Computed values

Formula & Space group & Case & Functional & Volume [A^3/atom] \\
\hline
VPt7 & Fm-3m, No. 225 & P = 4 GPa & optPBE-vdW & 15.3 \\